Computed values

At the harmonic transition-state theory on rev-vdW-DF2 level, the surface reaction TiBr<sub>4</sub>* → TiBr<sub>3</sub>* + Br* on aluminum-terminated Al<sub>3</sub>Ti(110) precovered with 3.6 CH<sub>3</sub>CH(CH<sub>2</sub>)CH<sub>3</sub>/nm² (supercell area of 1.4 nm²) (remark: this method missed its lab check on clean surfaces' barriers; the program warned about an electronic state; an adsorbed state may be short-lived; the layer rearranges into a higher form than its reference, and a lower one may exist; may be too fast, as any rise to the separated fragments isn't counted) shows a lg(k<sub>fwd</sub>/s⁻¹) at 200 °C of 0.4, a lg(k<sub>fwd</sub>/s⁻¹) at 300 °C of 2.3 and a lg(k<sub>fwd</sub>/s⁻¹) at 400 °C of 3.7.

At the harmonic transition-state theory on optB88-vdW//rev-vdW-DF2 level, the reaction Ru(CH3CH)Cp(CO)2* → RuCp(CO)2* + CH3CH* on Ru(10-11) (remark: the same calculation in rev-vdW-DF2 missed its lab check on barriers; an adsorbate's ring lies on the surface, and has nearly left its metal; a lower path, on which other bonds change too, may exist) shows a lg(k<sub>fwd</sub>/s⁻¹) at 200 °C of 11.2, a lg(k<sub>fwd</sub>/s⁻¹) at 300 °C of 11.6 and a lg(k<sub>fwd</sub>/s⁻¹) at 400 °C of 11.8.

At the harmonic transition-state theory on rev-vdW-DF2 level, SiI<sub>3</sub>CH<sub>3</sub>* → CH<sub>3</sub>* + SiI<sub>3</sub>* on Si/Ti-terminated Ti<sub>5</sub>Si<sub>3</sub>(0001) (remark: this method missed its lab check on barriers; the program warned about an electronic state; it probably has a faster way to split; only an estimate, as no saddle converged; further bonds break past the saddle) shows a lg(k<sub>fwd</sub>/s⁻¹) at 200 °C of 9.9, a lg(k<sub>fwd</sub>/s⁻¹) at 300 °C of 10.6, a lg(k<sub>fwd</sub>/s⁻¹) at 400 °C of 11.1, a log10(k<sub>rev</sub>/s⁻¹) at 300 °C, per site at unit coverages of -11.2 and a reactive sticking coefficient at 300 °C (log10) of 0.0.

At the harmonic transition-state theory on optB88-vdW//rev-vdW-DF2 level, Cp abstraction from adsorbed AlH2Cp, giving adsorbed AlH<sub>2</sub> and adsorbed Cp, on Al/Ir-terminated IrAl(110) (remark: the same calculation in rev-vdW-DF2 missed its lab check on barriers; a bond is so stretched that an adsorbate may be little more than its pieces; an adsorbate's ring lies on the surface, and has nearly left its metal; the barrier may be far too high, as the path may not begin at the reactant's lowest pose) shows a lg(k<sub>fwd</sub>/s⁻¹) at 200 °C of -3.1, a lg(k<sub>fwd</sub>/s⁻¹) at 300 °C of -0.4 and a lg(k<sub>fwd</sub>/s⁻¹) at 400 °C of 1.6.

At the harmonic transition-state theory on rev-vdW-DF2 level, the reaction Al(acac)(CH3)* → Al(acac)* + CH3* on Al-terminated Ni2Al3(10-11) (acac: acetylacetonate) (remark: this method missed its lab check on barriers; only an estimate, as no saddle converged) shows a lg(k<sub>fwd</sub>/s⁻¹) at 200 °C of 2.8, a lg(k<sub>fwd</sub>/s⁻¹) at 300 °C of 4.5, a lg(k<sub>fwd</sub>/s⁻¹) at 400 °C of 5.7 and a log10(k<sub>rev</sub>/s⁻¹) at 300 °C, per site at unit coverages of 7.2.

According to harmonic transition-state theory on RPBE//rev-vdW-DF2, surface decomposition of Co(PF<sub>3</sub>)* to Co* + PF<sub>3</sub>* on the mixed Co/Si termination of CoSi<sub>2</sub>(110) has a lg(k<sub>fwd</sub>/s⁻¹) at 200 °C of 3.7, a lg(k<sub>fwd</sub>/s⁻¹) at 300 °C of 5.2, a lg(k<sub>fwd</sub>/s⁻¹) at 400 °C of 6.3 and a log10(k<sub>rev</sub>/s⁻¹) at 300 °C, per site at unit coverages of 3.2.

At the harmonic transition-state theory on r2SCAN+rVV10//rev-vdW-DF2 level, CCHCHCHCHC* dissociation to 2 CHCHC* on the Si termination of Mo<sub>5</sub>Si<sub>3</sub>(110) (remark: the same calculation in rev-vdW-DF2 missed its lab check on barriers) shows a lg(k<sub>fwd</sub>/s⁻¹) at 200 °C of -4.5, a lg(k<sub>fwd</sub>/s⁻¹) at 300 °C of -1.4, a lg(k<sub>fwd</sub>/s⁻¹) at 400 °C of 0.8 and a log10(k<sub>rev</sub>/s⁻¹) at 300 °C, per site at unit coverages of 3.2.

At the harmonic transition-state theory on rev-vdW-DF2 level, the CHNH* → CH* + NH* step on the ScSi(010) slab with Sc and Si in its terminating layer (bulk axis order c < a < b) (remark: this method missed its lab check on barriers) shows a lg(k<sub>fwd</sub>/s⁻¹) at 200 °C of 1.2, a lg(k<sub>fwd</sub>/s⁻¹) at 300 °C of 3.4, a lg(k<sub>fwd</sub>/s⁻¹) at 400 °C of 4.9 and a log10(k<sub>rev</sub>/s⁻¹) at 300 °C, per site at unit coverages of 1.7.

According to harmonic transition-state theory on r2SCAN+rVV10//rev-vdW-DF2, the reaction HI* → H* + I* on Si-terminated tetragonal WSi2(112) precovered with 4.8 Cl per nm² (1.24 nm² cell) (remark: the same calculation in rev-vdW-DF2 missed its lab check on clean surfaces' barriers) has a lg(k<sub>fwd</sub>/s⁻¹) at 200 °C of 9.1, a lg(k<sub>fwd</sub>/s⁻¹) at 300 °C of 9.6 and a lg(k<sub>fwd</sub>/s⁻¹) at 400 °C of 10.0.

According to harmonic transition-state theory on optB88-vdW//rev-vdW-DF2, the reaction TiO(CH3CH(CH3)O)2* → Ti(CH3CH(CH3)O)2* + O* on N/Ti-terminated TiN(100) (remark: the same calculation in rev-vdW-DF2 missed its lab check on barriers) has a lg(k<sub>fwd</sub>/s⁻¹) at 200 °C of -13.7, a lg(k<sub>fwd</sub>/s⁻¹) at 300 °C of -9.0, a lg(k<sub>fwd</sub>/s⁻¹) at 400 °C of -5.6 and a log10(k<sub>rev</sub>/s⁻¹) at 300 °C, per site at unit coverages of 5.8.

At the harmonic transition-state theory on RPBE//rev-vdW-DF2 level, Ni(CH<sub>3</sub>N(CH<sub>2</sub>)CH<sub>2</sub>CH(CH<sub>3</sub>)O)* → Ni* + CH<sub>3</sub>N(CH<sub>2</sub>)CH<sub>2</sub>CH(CH<sub>3</sub>)O* on Ni(111) (remark: DFT didn't follow the whole path) shows a lg(k<sub>fwd</sub>/s⁻¹) at 200 °C of 0.8, a lg(k<sub>fwd</sub>/s⁻¹) at 300 °C of 2.8, a lg(k<sub>fwd</sub>/s⁻¹) at 400 °C of 4.1 and a log10(k<sub>rev</sub>/s⁻¹) at 300 °C, per site at unit coverages of 8.4.

At the harmonic transition-state theory on r2SCAN+rVV10//rev-vdW-DF2 level, the reaction HfCp2* + H* → Hf(Cp)* + CpH* on Si-terminated HfSi(210) (axes b < c < a) (remark: the same calculation in rev-vdW-DF2 missed its lab check on barriers; the saddle is only one stage's, and another may be higher; a lower path, on which other bonds change too, may exist; DFT didn't follow the whole path) shows a lg(k<sub>f</sub>/s⁻¹) at 200 °C, site-normalised, unit coverages of -2.6, a lg(k<sub>f</sub>/s⁻¹) at 300 °C, site-normalised, unit coverages of 0.3, a lg(k<sub>f</sub>/s⁻¹) at 400 °C, site-normalised, unit coverages of 2.3 and a log10(k<sub>rev</sub>/s⁻¹) at 300 °C, per site at unit coverages of 5.5.

According to harmonic transition-state theory on rev-vdW-DF2, the conversion of adsorbed AlH<sub>3</sub> and adsorbed NiCl<sub>2</sub> into adsorbed AlH<sub>3</sub>Cl and adsorbed NiCl on Al-terminated NiAl(100) (remark: this method missed its lab check on barriers) has a lg(k<sub>f</sub>/s⁻¹) at 200 °C, site-normalised, unit coverages of 7.7, a lg(k<sub>f</sub>/s⁻¹) at 300 °C, site-normalised, unit coverages of 8.7, a lg(k<sub>f</sub>/s⁻¹) at 400 °C, site-normalised, unit coverages of 9.4 and a log10(k<sub>rev</sub>/s⁻¹) at 300 °C, per site at unit coverages of 8.5.

According to harmonic transition-state theory on optB88-vdW//rev-vdW-DF2, the reaction Si(CH3)2(OC(CH3)(CHC(CH3)(O)))* → Si(CH3)(OC(CH3)(CHC(CH3)(O)))* + CH3* on Cu(111) (remark: the same calculation in rev-vdW-DF2 missed its lab check on barriers) has a lg(k<sub>fwd</sub>/s⁻¹) at 200 °C of 0.6, a lg(k<sub>fwd</sub>/s⁻¹) at 300 °C of 2.8, a lg(k<sub>fwd</sub>/s⁻¹) at 400 °C of 4.4 and a log10(k<sub>rev</sub>/s⁻¹) at 300 °C, per site at unit coverages of 9.8.

At the harmonic transition-state theory on rev-vdW-DF2 level, Pt(CO)(ads) → Pt(ads) + CO(ads) on Pt(111) (remark: this method missed its lab check on barriers) shows a lg(k<sub>fwd</sub>/s⁻¹) at 200 °C of 6.5, a lg(k<sub>fwd</sub>/s⁻¹) at 300 °C of 7.5, a lg(k<sub>fwd</sub>/s⁻¹) at 400 °C of 8.3 and a log10(k<sub>rev</sub>/s⁻¹) at 300 °C, per site at unit coverages of 10.4.

According to harmonic transition-state theory on rev-vdW-DF2, the reaction NH<sub>3</sub>* + O* → NH<sub>2</sub>* + OH* on Al/Cu-terminated θ-CuAl<sub>2</sub>(101) (remark: this method missed its lab check on barriers; the surface itself rearranges) has a lg(k<sub>f</sub>/s⁻¹) at 200 °C, site-normalised, unit coverages of 5.7, a lg(k<sub>f</sub>/s⁻¹) at 300 °C, site-normalised, unit coverages of 6.8, a lg(k<sub>f</sub>/s⁻¹) at 400 °C, site-normalised, unit coverages of 7.5 and a log10(k<sub>rev</sub>/s⁻¹) at 300 °C, per site at unit coverages of 10.0.